{"compound": "In3Al2As4P", "space_group": "Imm2, no. 44", "method": "DFT (PBE)", "electron effective mass [m_e]": 0.04}
{"compound": "SnSi3C2Ge2", "space_group": "R3m, no. 160", "method": "r2SCAN meta-GGA", "density of states within about 0.4 eV of the Fermi level [states/eV per atom]": 0.109}